Calculated properties

According to r2SCAN, NiRhAs (space group #99) (remark: the magnetic order is undecided) has a largest atomic moment of 0.90 μB, a magnetisation of 0.07 T, a size of the spin polarisation at Fermi level of 33 % and a lead of parallel spins over the best other order of 1 meV per magnetic atom.
According to r2SCAN, Co5O8 (space group F-43m) has a largest atomic moment of 2.65 μB, a magnetisation of 0.46 T, a size of the spin polarisation at Fermi level of 100 % and a lead of parallel spins over the best other order of 53 meV per magnetic atom.